Calculated properties

crystal	system	method	remark	²H quadrupole coupling constant C_Q [MHz]	electric-field-gradient (EFG) asymmetry η
a-InGaZnO$_4$ at a low density of 5.24 g/cm³	H atom (of a hydroxyl; nearest O at 0.975 and 1.90 Å; its O has Zn at 1.97 Å (which has 4 O), In at 2.22 Å (5 O), In at 2.46 Å (3 O)) at interstitial H (charge -1; as a hydroxyl; nearest metals Zn at 2.5 Å, In at 2.5 Å, In at 2.6 Å, Zn at 2.6 Å and In at 3.6 Å)	LAK on r2SCAN geometries	such values missed their lab check, which had only other elements; a learned potential made the glass; metals trap two of the electrons, and in HSE06 such forms are almost never as stable as charge +1; includes a lasting rearrangement of the glass	0.265	0.05